Computed values

According to r2SCAN, polar orthorhombic (Pca21) ZrO2 with Mg on 6.25% of the cation sites and Mo on 6.25% of the cation sites (stress-free, one quasi-random Zr28Mg2Mo2O64 cell, single domain, axis 1 the long one and 3 along the polarization as counted from fluorite) (remark: not checked against measurements) has a piezoelectric modulus e33 of -2.15 C m⁻², a piezoelectric modulus e31 of -3.54 C m⁻², a piezoelectric modulus e32 of -2.54 C m⁻², a piezoelectric modulus e15 of -0.47 C m⁻² and a piezoelectric modulus e24 of 0.72 C m⁻².
According to PBEsol, polar orthorhombic (Pca21) Hf0.5Zr0.5O2 with La on 12.5% of the cation sites and Mo on 6.25% of the cation sites (stress-free, one quasi-random Hf13Zr13La4Mo2O64 cell, single domain, axis 1 the long one and 3 along the polarization as counted from fluorite) (remark: not checked against measurements) has a piezoelectric modulus e33 of -1.71 C m⁻², a piezoelectric modulus e31 of -1.99 C m⁻², a piezoelectric modulus e32 of -1.25 C m⁻², a piezoelectric modulus e15 of -0.17 C m⁻² and a piezoelectric modulus e24 of 0.72 C m⁻².